Computed values

HSE06 predicts that I substituting for Br (5-fold site) in Li2MgBr4 (Cmmm) (6.25% I) has a unit-cell edge length a of 7.939 Å, a cell length b of 11.06 Å, a cell parameter along the c axis of 3.889 Å, an average bond length at the dopant site (5 nearest neighbors) of 2.884 Å and an atomic volume change ΔΩ/Ω0 of 2.205 %.
r2SCAN gives ordered Ge0.5Si0.5O2 (Pc) a unit-cell edge length a of 5.106 Å, a cell length b of 7.051 Å, a cell parameter along the c axis of 5.141 Å, a D_calc of 2.959 g/cm³, a mean nearest-neighbour distance of 1.658 Å and a β angle of the conventional unit cell of 92.78 deg.
HSE06 gives SrZn2F6 (P-31m) a unit-cell edge length a of 5.349 Å, a cell parameter along the c axis of 5.219 Å, a D_calc of 4.268 g/cm³, a mean nearest-neighbour distance of 2.086 Å and a minimum nearest-neighbour distance of 2.040 Å.
r2SCAN gives Hf3Cu2Zn3 (P-62m) a unit-cell edge length a of 6.569 Å and a cell parameter along the c axis of 3.570 Å.
r2SCAN gives a Ni substitutional on Ir (Ni(Ir)) (next to 3 Al and 6 Th) in ThIrAl (P31m) (substituted fraction x = 1/9) a unit-cell edge length a of 7.172 Å, a cell parameter along the c axis of 4.147 Å, an average bond length at the dopant site (9 nearest neighbors) of 2.926 Å and an atomic volume change ΔΩ/Ω0 of -0.613 %.
r2SCAN gives a Ti substitutional on vanadium (Ti(V)) (8-fold site) in V5BGe3 (P63/mcm) (substituted fraction x = 1/20) a unit-cell edge length a of 7.313 Å, a cell parameter along the c axis of 4.925 Å, an average bond length at the dopant site (8 nearest neighbors) of 2.556 Å and an atomic volume change ΔΩ/Ω0 of 0.709 %.
r2SCAN gives a Tl substitutional on In (Tl(In)) (site 2 of 2) in CaIn2TiO6 (R3) (substituted fraction x = 1/14) a unit-cell edge length a of 5.454 Å, a cell parameter along the c axis of 14.56 Å, an average bond length at the dopant site (6 nearest neighbors) of 2.281 Å and an atomic volume change ΔΩ/Ω0 of 0.465 %.
r2SCAN+rVV10 gives a P substitutional on Te (P(Te)) (next to 3 Sc) in Sc2GeSb2Te7 (P-3m1) (substituted fraction x = 1/21) a unit-cell edge length a of 4.181 Å, a cell parameter along the c axis of 23.78 Å, an average bond length at the dopant site (3 nearest neighbors) of 2.497 Å and an atomic volume change ΔΩ/Ω0 of -2.615 %.